PtCu3 (Pm-3m) | PBE | elastic constant C44: 82.29 GPa | Poisson's ratio (Hill average): 0.352 | longitudinal speed of sound in a polycrystal: 4.426 km/s | transverse speed of sound in a polycrystal: 2.115 km/s | elastic Debye temperature: 301.4 K
cubic CoCu (#221) | r2SCAN | magnetic moment: 0.88 μB per atom
rhombohedral TaVSi2 (#166) | r2SCAN | density of states within about 0.2 eV of the Fermi level: 0.692 states/eV per atom | mean Fermi velocity: 3.921 10⁵ m/s
monoclinic LaScTa2S8 (#8) | r2SCAN (remark: doubtful) | electron effective mass: 0.74 electron masses